Compound & Symmetry & Case & Functional & Theoretical band gap E$_{g}$ [eV] \\
\hline
Sn$_{2}$GeSe$_{6}$ & C2/m & isolated sheet, 2L & r²SCAN & 0.59 \\